Simulation summary

Task: estimate the optPBE-vdW result for a (001) slab of orthorhombic ScPtAl (Pnma) (15.0 Å thick) (remark: doubtful: it includes the strain energy of another functional's geometry).
Answer: surface energy γ 1.67 J/m^2

Task: estimate the MS2 result for Sn2PbTeO4Br2 (Amm2).
Answer: average electron effective mass 0.54 m_e